First-principles data

Calculations on randomly placed Ir atoms on Mo sites in Mo (space group Im-3m) (12.0 per 100 lattice sites) with r²SCAN on PBEsol geometries yield a rough share of the projected density of states at the Fermi level (on Mo) of 84 % and a rough share of the projected density of states at the Fermi level (on Ir) of 16 %.